First-principles data

At the HSE06 on r2SCAN geometries level, an O atom (bonded to 1 In and 2 Ga at 1.89 to 2.13 Å) in amorphous oxide of In and Ga in the atomic ratio 2:1 (defect-free, quenched sample 6) (remark: such values missed their lab check; a learned potential made the glass) shows a quadrupole coupling C_Q of ¹⁷O of 4.84 MHz. At the LAK on r2SCAN geometries level, an O atom (bonded to 1 In and 3 Zn; 3.02 Å from the defect) at interstitial H (charge +1; as a hydroxyl; nearest metals Zn at 2.6 Å, In at 2.6 Å, Ga at 2.6 Å, In at 2.7 Å and Zn at 2.8 Å) in non-crystalline InGaZnO4 (remark: such values missed their lab check; a learned potential made the glass; includes a lasting rearrangement of the glass) shows a quadrupole coupling C_Q of ¹⁷O of -2.27 MHz. At the DFT-r2SCAN level, an O atom (bonded to 3 In; 3.61 Å from the defect) at interstitial H (charge +1; as a hydroxyl; nearest metals Zn at 2.3 Å, Zn at 2.3 Å, In at 2.5 Å, In at 2.6 Å and In at 2.7 Å) in amorphous oxide of In and Zn in the atomic ratio 5:1 (remark: such values missed their lab check; a learned potential made the glass) shows a quadrupole coupling C_Q of ¹⁷O of 4.84 MHz and a field-gradient asymmetry η of 0.61. At the DFT-r2SCAN level, an O atom (bonded to 1 In and 2 Ga at 1.90 to 2.13 Å) in amorphous oxide of In and Ga in the atomic ratio 1:1 (defect-free, quenched sample 8) (remark: such values missed their lab check; a learned potential made the glass) shows a quadrupole coupling C_Q of ¹⁷O of 4.28 MHz and a field-gradient asymmetry η of 0.53. According to LAK on r2SCAN geometries, an O atom (bonded to 2 Ga and 1 Zn; 3.18 Å from the defect) at an O vacancy holding one H (charge -1; as H on metal; the missing O was bonded to 2 Ga and 1 Zn; nearest metals Ga at 1.4 Å, Ga at 1.8 Å, Zn at 2.8 Å, Ga at 3.2 Å and Ga at 3.3 Å) in amorphous oxide of Ga and Zn in the atomic ratio 5:1 (remark: such values missed their lab check; a learned potential made the glass; metals trap two of the electrons) has a quadrupole coupling C_Q of ¹⁷O of 5.45 MHz. According to DFT-r2SCAN, an O atom (bonded to 1 In, 1 Ga and 1 Zn; 2.96 Å from the defect) at an O vacancy holding one H (charge +1; as H on metal; the missing O was bonded to 1 Ga and 2 Zn; nearest metals Ga at 1.9 Å, Zn at 1.9 Å, Zn at 2.5 Å, Ga at 3.3 Å and Zn at 3.4 Å) in amorphous indium gallium zinc oxide with an atomic ratio of In:Ga:Zn = 1:1:2 (remark: such values missed their lab check; a learned potential made the glass) has a quadrupole coupling C_Q of ¹⁷O of 4.28 MHz and a field-gradient asymmetry η of 0.37. According to LAK on r2SCAN geometries, an O atom (bonded to 1 In and 2 Zn; 3.59 Å from the defect) at an O vacancy (charge +2; the missing O was bonded to 3 In and 1 Zn; nearest metals Zn at 2.1 Å, In at 2.4 Å, In at 2.5 Å, In at 3.0 Å and Zn at 3.7 Å) in amorphous oxide of In and Zn in the atomic ratio 2:1 (remark: such values missed their lab check; a learned potential made the glass; includes a lasting rearrangement of the glass) has a quadrupole coupling C_Q of ¹⁷O of 4.27 MHz. At the HSE06 on r2SCAN geometries level, an O atom (bonded to 4 Zn; 3.16 Å from the defect) at an O vacancy holding two H (charge +2; as one H on metal and a hydroxyl; the missing O was bonded to 4 Zn; nearest metals Zn at 1.9 Å, Zn at 2.0 Å, Zn at 2.4 Å, Zn at 2.7 Å and Zn at 3.5 Å) in amorphous oxide of Ga and Zn in the atomic ratio 1:5 (remark: such values missed their lab check; a learned potential made the glass) shows a quadrupole coupling C_Q of ¹⁷O of 2.06 MHz. At the HSE06 on r2SCAN geometries level, an O atom (bonded to 1 Ga and 3 Zn; 2.83 Å from the defect) at an O vacancy holding one H (charge -1; as H on metal; the missing O was bonded to 2 Ga and 2 Zn; nearest metals Zn at 1.8 Å, Zn at 2.2 Å, Ga at 2.7 Å, Ga at 3.1 Å and Ga at 3.4 Å) in amorphous indium gallium zinc oxide with an atomic ratio of In:Ga:Zn = 1:3:6 (remark: such values missed their lab check; a learned potential made the glass; it may ionize in a larger cell; metals trap two of the electrons, and in HSE06 such forms are almost never as stable as charge +1; the sign means little, as η is near 1) shows a quadrupole coupling C_Q of ¹⁷O of -2.31 MHz. At the LAK on r2SCAN geometries level, an O atom (of a hydroxyl; neighbours Ga at 1.92 Å (which has 5 O), In at 2.10 Å (5 O); H at 0.971 Å; 0.97 Å from the defect) at interstitial H (charge +1; as a hydroxyl; nearest metals Ga at 2.4 Å, In at 2.6 Å, Ga at 3.1 Å, Ga at 3.2 Å and In at 3.2 Å) in amorphous In-Ga oxide (In:Ga = 1:2) (remark: such values missed their lab check; a learned potential made the glass; includes a lasting rearrangement of the glass) shows a quadrupole coupling C_Q of ¹⁷O of 7.53 MHz and a field-gradient asymmetry η of 0.62. At the DFT-r2SCAN level, an O atom (bonded to 1 In, 2 Ga and 1 Zn at 1.91 to 2.30 Å) in amorphous indium gallium zinc oxide with an atomic ratio of In:Ga:Zn = 3:2:1 (defect-free, quenched sample 5) (remark: such values missed their lab check; a learned potential made the glass; the sign means little, as η is near 1) shows a quadrupole coupling C_Q of ¹⁷O of -3.59 MHz and a field-gradient asymmetry η of 0.94. At the LAK on r2SCAN geometries level, an O atom (bonded to 2 Ga and 2 Zn; 2.71 Å from the defect) at interstitial H (charge -1; as H on metal; nearest metals Ga at 1.6 Å, Zn at 2.5 Å, Zn at 3.0 Å, Zn at 3.1 Å and Zn at 3.2 Å) in amorphous Ga-Zn oxide (Ga:Zn = 2:1) (remark: such values missed their lab check; a learned potential made the glass; usually not the lowest form at this charge) shows a quadrupole coupling C_Q of ¹⁷O of 2.48 MHz. According to DFT-r2SCAN, an O atom (bonded to 2 Ga and 1 Zn at 1.86 to 1.98 Å) in amorphous indium gallium zinc oxide with an atomic ratio of In:Ga:Zn = 1:2:1 (defect-free, quenched sample 7) (remark: such values missed their lab check; a learned potential made the glass) has a quadrupole coupling C_Q of ¹⁷O of 5.39 MHz and a field-gradient asymmetry η of 0.49. According to HSE06 on r2SCAN geometries, an O atom (bonded to 1 In, 1 Ga and 1 Zn; to 2 In, 1 Ga and 1 Zn without the defect; 2.48 Å from the defect) at an O vacancy holding two H (charge 0; as two H on metals; the missing O was bonded to 4 In; nearest metals In at 2.1 Å, In at 2.2 Å, In at 2.3 Å, In at 2.4 Å and Ga at 3.2 Å) in amorphous indium gallium zinc oxide with an atomic ratio of In:Ga:Zn = 4:1:1 (remark: such values missed their lab check; a learned potential made the glass) has a quadrupole coupling C_Q of ¹⁷O of 5.07 MHz. At the HSE06 on r2SCAN geometries level, an O atom (bonded to 2 Ga and 1 Zn at 1.80 to 1.96 Å) in amorphous oxide of Ga and Zn in the atomic ratio 1:1 (defect-free, quenched sample 8) (remark: such values missed their lab check; a learned potential made the glass) shows a quadrupole coupling C_Q of ¹⁷O of 3.96 MHz. According to DFT-r2SCAN, an O atom (bonded to 1 In and 2 Ga; 3.02 Å from the defect) at an O vacancy (charge 0; the missing O was bonded to 1 In, 1 Ga and 1 Zn; nearest metals Ga at 1.5 Å, In at 1.8 Å, Zn at 2.5 Å, Ga at 3.3 Å and Ga at 3.5 Å) in amorphous In-Ga-Zn oxide (In:Ga:Zn = 1:4:1) (remark: such values missed their lab check; a learned potential made the glass) has a quadrupole coupling C_Q of ¹⁷O of 6.75 MHz and a field-gradient asymmetry η of 0.07.